Calculated properties

Compound	System	Functional	Remark	Transition level above valence band (+1/-1) [eV]	Transition level below conduction band (+1/-1) [eV]
sarabauite CaSb<sub>10</sub>O<sub>10</sub>S<sub>6</sub>	Te dopant on a Sb site, Wyckoff site 8f, x = 0.23, y = 0.41, z = 0.13	r²SCAN with HSE06 band edges	The perfect crystal gains by a distortion that a defect or a carrier set off in another calculation, so it is probably unstable at 0 K, and these numbers are for the undistorted form	1.16	1.34